HISS predicts that In on Al's site near the interface of amorphous Al2O3 on amorphous InGaZnO4 (1.4 Å into the amorphous Al2O3 from interface 2, at a site bonded to 4 O) (remark: one site in one model; shallow levels aren't counted) has a stable charge state across the a-InGaZnO4 band gap of 0.00 e.
DFT (r2SCAN) predicts that a Zn atom (bonded to 3 O; to 4 O without the defect; 2.08 Å from the defect) at an O vacancy (charge 0; the missing O was bonded to 1 In and 3 Zn; nearest metals In at 1.8 Å, Zn at 1.9 Å, Zn at 2.1 Å, Zn at 2.7 Å and Zn at 3.7 Å) in amorphous In-Ga-Zn-O (In:Ga:Zn = 5:1:6) (remark: not checked against measurements; a learned potential made the glass; with the core hole its sign may differ) has a ΔE_B(Zn 1s, initial state) with respect to the pristine-film Zn average of 0.60 eV and an initial-state Zn 1s core-level binding energy shift relative to the same atom in the defect-free structure of 0.60 eV.
r2SCAN on r2SCAN+rVV10 geometries gives an O atom (in a molecule with no bond to the surface; bonded to H and C; accepting 2 H bonds from O, donating an H bond to O) of intact adsorbed tBuOH on low-cristobalite SiO2 (101) facet terminated by single silanols at 4.9/nm² (θ = 0.61 nm⁻²) a ground-state partial charge on O from Bader analysis of -1.24 e, a Q_Bader of O (final state, incl. core-hole charge) of -0.76 e and a core-hole-induced increase in the adsorbate's Bader electron count (overestimates CT) of 0.13.
r2SCAN-D4/SMD//B3LYP-D4 gives the aqueous oxidation of the Si-B bond of SiH2(OH)-BH3⁻ (a cluster model of boron-doped silicon) by H2O2 with NH3 (3 further explicit waters, etchant at 1 mol/L, its parts already together, one-step oxidation) (remark: this method missed its lab check) a ΔG_RC relative to isolated reactants (T = 25 °C) of 14.4 kJ/mol, a ΔG‡ relative to separated reactants (Si-O and B-O forming, Si-B and O-O breaking, 25 °C) of 62.2 kJ/mol and a Gibbs free energy of the product complex relative to the separated reactants at 25 °C of -460.6 kJ/mol.
DFT (r2SCAN) predicts that Mg and Si co-doped wurtzite AlN (16.7% and 16.7% of cation sites, respectively) (ε = +2% (biaxial), (0001) film, Al32Mg8Si8N48 SQS supercell, collective wurtzite-to-wurtzite inversion via the layered-hexagonal geometry) (remark: the same calculation in r2SCAN+rVV10 missed its lab check; real films switch at far lower fields) has an intrinsic coercive field from the maximum slope of the switching path, forward of 31.4 MV/cm and a homogeneous-switching coercive field from the path's steepest slope, backward of 31.5 MV/cm.
rev-vdW-DF2 gives an ordered monolayer of the alcohol C18H38O (R-OH → RO* + ½ H2, R = octadecyl) on clean Ir(111) single-crystal surface (packing density 4.49 molecules/nm², 2 per supercell) (remark: this kind of calculation missed its lab check; such changes were mostly too negative) a coating-induced work function change of -1.72 eV.
HSE06 on r2SCAN geometries predicts that an O atom (bonded to 1 In and 2 Ga; 3.71 Å from the defect) at interstitial H (charge +1; as a hydroxyl; nearest metals Ga at 2.3 Å, Ga at 2.4 Å, Ga at 2.7 Å, Ga at 2.8 Å and In at 2.9 Å) in In-Ga-O in the amorphous phase (In:Ga at. ratio 1:1) (remark: such values missed their lab check; a learned potential made the glass) has a NQCC C_Q for ¹⁷O of 6.13 MHz.
B3LYP-D4/C-PCM gives the aqueous cleavage of the Si-O bond of Si(CH3)(OH)2-OSiH3 (a cluster model of a low-k organosilicate) by water (helped by acetic acid) (3 additional explicit water molecules, 1 M etchant, associative mechanism) (remark: this method missed its lab check) a free-energy increase ΔG at 25 °C between the two states identified by ωB97M-V as setting the barrier of 96.0 kJ/mol.
RPBE at r2SCAN's lattice gives a B atom occupying a Mg lattice site paired with a Ti atom occupying a Mg lattice site in MgO (charge +3, Cs symmetry, local vibrational mode: the 2nd highest of 4) (remark: its lab check passed, but had no case like this) a ν_harm of 1123 1/cm.
HSE06 ΔSCF on r2SCAN+rVV10 geometries predicts that a C atom (in a molecule with no bond to the surface; bonded to 3 C and Ru; one of 3 alike) of intact adsorbed (2,4-dimethylpentadienyl)(ethylcyclopentadienyl)ruthenium on hydroxylated alpha-phase Al2O3 (0001) with 15.3 × 10¹⁴ bridging OH groups per cm² (θ = 0.73 nm⁻²) (remark: not checked against measurements) has a core-level C 1s binding-energy shift (relative to C bonded to 3 C and Ru in gaseous Ru(EtCp)(dmpd), a mean over 3 such atoms) of -0.78 eV.
LAK + Landauer transport predicts that Ru at the Σ9 (111)/(-1-15)[1-10] asymmetric tilt grain boundary in fcc Cu (substituting for Cu, 1.0 solute atoms per nm²) (remark: the same calculation in r2SCAN missed its lab check on pure metals' clean boundaries; a lower structure may exist; may not be converged) has an increase in resistance-area product over the clean boundary of 0.134 fΩ m², a RA of 0.279 fΩ m², a mean electron reflectance with the (111) grain as the incident side of 23.5 %, a mean electron reflectance with the (-1-15) grain as the incident side of 24.2 % and a Landauer conductance per unit cross-sectional area of 0.8535 ×10¹⁵ S/m².
LAK on r2SCAN geometries predicts that GaAlAs2 (P-4m2) with Se on 1.56% of the As sites (3.4×10²⁰ cm⁻³) (ordered alloy, periodic array of neutral dopants, at the undoped r2SCAN lattice, no spin-orbit coupling) (remark: not checked against measurements) has a doping-induced valence band edge shift (aligned at the host cores) of -0.030 eV, an unfolded weight at the valence band edge E_v of 98 %, an atom-projected weight of Se at the valence band edge E_V of 0.5 %, a change in CBM energy due to doping, with the host atom cores as reference of -0.046 eV, a band-unfolding weight of the CBM state of 97 % and a proportion of the CBM wavefunction residing on Se of 1.8 %.
RPBE on rescaled rev-vdW-DF2 geometries gives the Ru(10-11) slab with a single Nb-for-Ru substitution at 2.3 Å depth (remark: the same calculation in rev-vdW-DF2 missed its lab check on pure metals) an E_f(Nb_Ru) with respect to solid Nb and Ru of -0.87 eV and an energy of the impurity at this site relative to the same kind of site 4.4 Å deep (negative means more stable here) of -0.28 eV.
r2SCAN+rVV10 gives tetragonal P42/nmc ZrO2 with Al substituting 12.5% of the cation sites and charge-compensating vacancies on 3.12% of the O sites (epitaxially strained to the (001) plane of the polar phase at +2% biaxial strain, in its own lowest-energy orientation, single Zr28Al4O62 SQS) (remark: this method missed its lab check; the tetragonal cell is distorted, and is tetragonal only on average) an energy difference with respect to the film in the monoclinic phase of 23.0 meV per formula unit.
rev-vdW-DF2 gives adsorbed Al(CH3)2 on the aluminum-terminated (110) surface of Al3Ti already bearing 8.6 CH3 per square nanometer (cell cross-section 1.4 nm^2) (remark: this method missed its lab check on clean surfaces; the layer rearranges into a lower form than its reference; an adsorbed state may be short-lived; the layer is metastable) a formation energy (reference species: Al(s), CH4(g), H2(g)) of 3.12 eV and an adsorption energy difference from the bare surface (positive if weaker) of 2.66 eV.
r2SCAN+rVV10 predicts that a single Ag adatom at a triangular-microfacet step edge (B step) on the (111) face of Al (remark: this method missed its lab check on metal adatoms) has an E_ad at the lower side of the step edge (isolated-atom reference, negative = stable) of -3.060 eV.
optB88-vdW//rev-vdW-DF2 gives Al(CH3CH(CH2)CH3)Cp adsorbed on Al/Ru-terminated RuAl(110) (remark: the same calculation in rev-vdW-DF2 missed its lab check; an adsorbate's ring lies on the surface, and has nearly left its metal; some starts fell apart, so it may be short-lived) a formation energy (reference species: Al(s), CH4(g), H2(g)) of 5.45 eV.
G0W0@ωB97X-D3(BJ)//ωB97X-D3(BJ) predicts that gaseous i-C3F7I (name: heptafluoro-2-iodopropane) has an electron binding energy of occupied level 1, numbered downward from the highest with degenerate levels taken together of 10.8 eV, an electron binding energy of occupied level 2, numbered downward from the highest with degenerate levels taken together of 13.2 eV, an electron binding energy of occupied level 3, numbered downward from the highest with degenerate levels taken together of 14.1 eV, an electron binding energy of occupied level 4, numbered downward from the highest with degenerate levels taken together of 15.9 eV, an electron binding energy of occupied level 5, numbered downward from the highest with degenerate levels taken together of 16.3 eV and an electron binding energy of occupied level 6, numbered downward from the highest with degenerate levels taken together of 16.7 eV.
HSE06 ΔSCF predicts that an O atom (bonded to 1 Ga at 2.00 Å and 3 Hf at 2.10 to 2.31 Å; 2.4 Å from the defect's centre; 1.5 Å into the amorphous HfO2 from the interface) at an O vacancy (charge 0; 2.0 Å into the amorphous HfO2 from the interface) in a stack of amorphous HfO2 on amorphous InGa3Zn2O8 (remark: atoms' shifts narrowly missed their lab check; one small model of the interface; this charge may be bound only by the small cell) has an O 1s core-level shift relative to the same atom in the defect-free structure of -0.06 eV.
DFT (r2SCAN) predicts that InAlP2 in space group P-4m2 doped to 3.4×10²⁰ cm⁻³ with Se on the P sublattice (1.56% of sites) (periodically doped ordered alloy, neutral impurities, r2SCAN cell parameters from before doping, excluding SOC) (remark: the same calculation in HSE06 missed its lab check) has an optical effective mass along the c axis (undoped host, rigid bands, same electron concentration) of 0.318 m_e and an optical effective mass perpendicular to the c axis (undoped host, rigid bands, same electron concentration) of 0.517 m_e.
r2SCAN ΔSCF on r2SCAN+rVV10 geometries predicts that an O atom (in C5O5W; bonded to C; 5.1 Å above the adsorbate-free surface's top heavy atom) of reacted W(CO)6 (split into C5O5W (on Ge) and CO (on Ge)) on clean Ge(100)-p(2×2) surface with asymmetric dimers (θ = 0.78 nm⁻²) (remark: its lab check passed, but had no case like this; other products may be lower; less sure, as electrons probably drifted into a level that the hole pulls down) has an E_B(O 1s) (adsorbate-free surface E_vac = 0, calibrated to one experimental line) of 537.19 eV.
G0W0@ωB97X-D3(BJ)//ωB97X-D3(BJ) gives gaseous TiCl3I (name: trichloroiodotitanium) (remark: not checked against measurements) an electron binding energy of occupied level 1, numbered downward from the highest with degenerate levels taken together of 10.4 eV, an electron binding energy of occupied level 2, numbered downward from the highest with degenerate levels taken together of 11.7 eV, an electron binding energy of occupied level 3, numbered downward from the highest with degenerate levels taken together of 11.9 eV, an electron binding energy of occupied level 4, numbered downward from the highest with degenerate levels taken together of 12.5 eV, an electron binding energy of occupied level 5, numbered downward from the highest with degenerate levels taken together of 13.0 eV and an electron binding energy of occupied level 6, numbered downward from the highest with degenerate levels taken together of 13.5 eV.
PBE0-D3(BJ)/SMD//B3LYP-D4 predicts that the aqueous cleavage of the Ga-N bond of GaF2(H2O)-NHGa(OH)2(H2O) (a cluster model of GaN) by water (3 further explicit waters, in pure water, hydrolysis) (remark: this method missed its lab check; the metal has fewer neighbors than in many solids, so may react far more easily than its film; the metal may hold too few waters; ωB97M-V's barriers on metals are below measured ones; forms with a further bridge, which can be much lower, were left out) has an overall free-energy barrier ΔG‡ (25 °C, largest climb from the reactants or any earlier minimum) of 54.7 kJ/mol and a log10 of the per-bond transition state theory rate in s⁻¹ at 25 °C in pure H2O of 3.2.
PBE0-D3(BJ)//ωB97X-D3(BJ) gives the gas-phase dissociative ionization e⁻ + Rh(NMe2) → Rh + NMe2⁺ (rearranged) + 2 e⁻ (remark: not checked against measurements; a ground state's spin is unsure; an atom's spin-orbit lowering may be too small) a thermodynamic energy threshold E_thr at 0 K of 8.01 eV.